- largely disordered BeW on an a-HfO$_{2}$ substrate, interfacial oxygen 2 nm⁻²: r²SCAN (remark: a learned potential made the glass; this method failed its lab check) effective work function (EWF) 3.947 eV
- Ru$_{3}$Re on an a-Al$_{2}$O$_{3}$ substrate: r²SCAN (remark: a learned potential made the glass; this method failed a lab check: effective work function on HfO₂) effective work function (EWF) 4.425 eV
- Ir3Ni on amorphous Al2O3: r²SCAN (remark: a learned potential made the glass; this method failed a lab check: effective work function on HfO₂) effective work function (EWF) 4.933 eV
- crystalline Ir$_{3}$Mg on an a-Al$_{2}$O$_{3}$ substrate, interfacial oxygen 7 nm⁻²: r²SCAN (remark: a learned potential made the glass; this method failed its lab check) effective work function (EWF) 5.685 eV